Computed values

At the r2SCAN meta-GGA level, the (100) facet of Sc₃ZrN₄ [Pm3̄m] shows an E_surf of 1.47 J/m^2. At the RPBE level, the (110) facet of NiCdBi [F4̄3m] (nonmagnetic calculation) shows an E_surf of 0.50 J/m^2. At the r2SCAN+rVV10 level, the (211) facet of Gd₄PbSb₂ [I4̄2d] shows an E_surf of 1.17 J/m^2. At the r2SCAN meta-GGA level, the (001) facet of Ta₄Ga₂C [Pbam] shows an E_surf of 2.53 J/m^2. At the r2SCAN meta-GGA level, the (0001) facet of Ti₃ZnB₄ [P6̄m2] shows an E_surf of 1.85 J/m^2. According to r2SCAN+rVV10, the (010) facet of HfCd₇Sb₁₆ [I222] has an E_surf of 0.42 J/m^2. At the r2SCAN+rVV10 level, the (101) facet of RhIr₄ [I4/m] shows an E_surf of 3.56 J/m^2. At the r2SCAN+rVV10 level, the (011) facet of LiTeBr₄ [P1̄] shows an E_surf of 0.11 J/m^2. According to r2SCAN meta-GGA, the (101) facet of PbTiO₄ [I4₁md] has an E_surf of 0.84 J/m^2. At the r2SCAN meta-GGA level, the (111) surface of Tb2Ni2Al [Cmmm] (no spin) shows an E_surf of 1.27 J/m^2. According to r2SCAN+rVV10, the (010) facet of ThSc₃Sb₄ [Cmmm] has an E_surf of 0.77 J/m^2. According to r2SCAN meta-GGA, the (111) surface of Ti2GaSi3 [Amm2] has an E_surf of 1.76 J/m^2.